Ag2MnF6 (P42/mnm) / r²SCAN+U (remark: has imaginary modes; without LO-TO splitting) / highest zone-center phonon frequency 614 cm-1
BeSnAsP (No. 24) / DFT-r2SCAN / nearest neighbours (Be–P) 2.20 Å / nearest neighbours (Be–As) 2.27 Å / nearest neighbours (Sn–P) 2.54 Å
tri-alpha-PbO2-type zinc tantalate / DFT-r2SCAN / cohesive energy with spin-orbit coupling 6.52 eV/atom
Mg$_{3}$Si$_{4}$O$_{10}$(O$_{2}$) (No. 9) / r²SCAN+rVV10 and r²SCAN / elastic constant (C11) 292 GPa / elastic constant (C12) 108 GPa / elastic constant (C13) 15.0 GPa / elastic constant (C22) 249 GPa / elastic constant (C23) 14.4 GPa / elastic constant (C33) 55.6 GPa